Computed values

FeNbTi2V2 [C2/m], -1.5% biaxial strain in the (100) plane by DFT (PBEsol) (remark: without LO-TO splitting) => highest Γ-point phonon frequency 397 cm^-1
Hg3Zn4S7 [I-4m2] by DFT (r2SCAN) (remark: without LO-TO splitting) => highest Γ-point phonon frequency 314 cm^-1
rocksalt lead selenide, +1.2% biaxial strain in the (110) plane by PET-OMAD-S (machine-learned potential) (remark: without LO-TO splitting) => highest Γ-point phonon frequency 52 cm^-1; vs measured: unstrained PbSe (Fm-3m): zone-centre TO phonon = 5.4 meV, or 43.6 cm⁻¹ (far-infrared reflection)
Mg2Pd2Sc [C2/m], +1.6% uniaxial strain along [001], other dimensions held by PET-OMAD-S (machine-learned potential) (remark: without LO-TO splitting) => highest Γ-point phonon frequency 280 cm^-1
Hg3S4Zn [Amm2], on the lattice of ZnHg3Se4 by DFT (r2SCAN) (remark: without LO-TO splitting) => highest Γ-point phonon frequency 255 cm^-1
rhenium diboride [R-3m] by DFT (r2SCAN) (remark: without LO-TO splitting) => highest Γ-point phonon frequency 880 cm^-1
NaRbS2Zn [C2/c], +1.8% shear strain between [010] and [100] by DFT (r2SCAN) (remark: without LO-TO splitting) => highest Γ-point phonon frequency 328 cm^-1
Al4C2SSe [I-4] by PET-OMat-S (machine-learned potential) (remark: without LO-TO splitting) => highest Γ-point phonon frequency 738 cm^-1
K2NbO6Ta [Imm2], -2% biaxial strain in the (010) plane by DFT (r2SCAN) (remark: without LO-TO splitting) => highest Γ-point phonon frequency 949 cm^-1
Hg2SeTe2Zn [Imm2], -3.6% uniaxial strain along [100], other dimensions held by Stillinger-Weber (force field) (remark: without LO-TO splitting) => highest Γ-point phonon frequency 305 cm^-1
digallium pentatelluride [I4/m] by hybrid DFT (HSE06) (remark: without LO-TO splitting) => highest Γ-point phonon frequency 237 cm^-1
KLiSe4TaTl [I222] by hybrid DFT (HSE06) (remark: without LO-TO splitting) => highest Γ-point phonon frequency 288 cm^-1
ZrVPb [I4/mmm] by PET-MAD-S 1.6 (machine-learned potential) (remark: without LO-TO splitting) => highest Γ-point phonon frequency 251 cm^-1
PdTa [P4/mmm] by SevenNet-l3i5 (machine-learned potential) (remark: without LO-TO splitting) => highest Γ-point phonon frequency 197 cm^-1
CoFe2 [Fd-3m], on the lattice of Fe2Pd by PET-OMat-S (machine-learned potential) (remark: without LO-TO splitting) => highest Γ-point phonon frequency 390 cm^-1
ScZrW4 [F-43m] by DFT (PBEsol) (remark: without LO-TO splitting) => highest Γ-point phonon frequency 261 cm^-1